We ran r2SCAN meta-GGA on C on S's site next to W on Mo's site in 2H-MoS2 (space group P63/mmc) (2H polytype, at the measured lattice, charge 0) and found that its Bader charge of one S atom 3.5 Å from the defect center is -0.63 e, its mean Bader charge per atom for 2 S atoms lying 3.9 Å from the defect center is -0.64 e, its mean Bader charge per atom for 2 Mo atoms lying 4.0 Å from the defect center is 1.26 e, its Bader charge of one S atom 4.1 Å from the defect center is -0.63 e and its mean Bader charge per atom for 2 S atoms lying 4.5 Å from the defect center is -0.64 e.